Calculated properties

HfIr$_{2}$Zn (space group Fm$\bar{3}$m, no. 225)
functional: MACE-MPA-0 (machine-learned potential)
ΔH$_{f}$: -0.7 eV/atom